Simulation summary

When Sc$_{3}$AlO in Cmmm, orthorhombic is calculated with DFT-r2SCAN, the V$_{zz}$(Al) is 1.37 ×10²¹ V/m², the electric field gradient asymmetry η at the aluminum nucleus is 0.10, the Al quadrupolar coupling constant C$_{Q}$ (absolute value) is 4.86 MHz, the frequency of the uppermost Al NQR line is 1.46 MHz, the V$_{zz}$(O) is -2.04 ×10²¹ V/m² and the electric field gradient asymmetry η at the oxygen nucleus is 0.18.